Simulation summary

According to rev-vdW-DF2, the decomposition of surface-bound CH3CH2I to surface-bound CH3CHI and H on Ir(111) with 4.8 coadsorbed I atoms per nm² (1.03 nm² cell) has a C–H distance in the transition state, breaking bond of 1.28 angstrom, a modulus of the imaginary harmonic frequency of the transition structure on a rigid slab of 314 1/cm, a total net Bader charge of the adsorbed species in the TS geometry of 0.16 e and a ZPE correction to E_a,fwd of -0.12 eV.